| compound | symmetry | system | theory | result |
|---|---|---|---|---|
| Y$_2$ZrZn$_3$ | P$\bar{3}$m1 | neutral $\mathrm{Zr_{Zn}}$ defect (8-fold site), 36-atom simulation cell | r²SCAN+SOC | electronic density of states near the Fermi level (within about 0.4 eV) 0.839 states/eV per atom |
| Fe3Ge | Pm-3m | Rh substituting for Fe, 1 in 24 | DFT (r2SCAN) | electronic density of states near the Fermi level (within about 0.4 eV) 0.503 states/eV per atom; spin polarization near E$_F$ -12.48 %; total magnetization of the cell 61.13 μB; max. atomic spin moment m$_s$ 2.821 μB |